DFT results

According to DFT (PBEsol), Co₃Fe₃Ni₂ (Immm) (remark: without LO-TO splitting) has a highest Γ-point phonon frequency of 315 cm^-1. According to DFT (PBEsol), Sc5P4S (I4/mmm) (remark: without LO-TO splitting) has a highest Γ-point phonon frequency of 339 cm^-1. At the DFT-LDA level, HfO₈Ti₂Zr (P4̄2m) (remark: doubtful: it includes the strain energy of another functional's geometry) shows a ΔH_f of -3.7 eV atom⁻¹. At the HSE06 hybrid DFT level, GeSbScTe₄ (Cm) shows a calculated electronic band gap of 0.0 eV. According to DFT (PBEsol), Ag₂Cr₃NbS₈ (R3̄m) (FM configuration) has a unit-cell parameter a of 7.233 Å, a c lattice constant of 16.99 Å, a mass per unit volume of 4.667 g/cm3 and a mean NN distance of 2.393 Å. At the PET-OMat-S (machine-learned potential) level, Fe₃RuTi₄ (I4/mmm) (ordered I4/mmm structure with 50% unlike-atom pairs) shows a cell volume per atom of 13 Å³ per atom. According to RPA@PBEsol, Co₂FeRh (I4̄m2) (remark: doubtful: it includes the strain energy of another functional's geometry) has a ΔH_f of 0.0 eV atom⁻¹. At the r2SCAN meta-GGA level, Ti₂V₆Zr (C2/m) (remark: doubtful: the cell may not be fully relaxed) shows a D(E) averaged from about 0.2 eV below to about 0.2 eV above E_F of 1.465 states/eV per atom. According to HSE06 hybrid DFT, Ga₂GeO₆Si (P31m) (at a pressure of 9 GPa) has a calculated smallest direct gap of 5.371 eV and a hole eff. mass (directional harmonic avg.) of 0.906 mₑ. According to HSE06 hybrid DFT, CoMn₂Zn (F4̄3m) (remark: not the ground state) has a largest local magnetic moment (spin contribution) of 4.117 μB. At the HSE06 hybrid DFT level, SiZr₂ (P4/nmm) shows a D(E) averaged from about 0.2 eV below to about 0.2 eV above E_F of 0.513 states/eV per atom. According to r2SCAN meta-GGA, Gd2C (R-3m) has a calculated electronic band gap of 0.0 eV.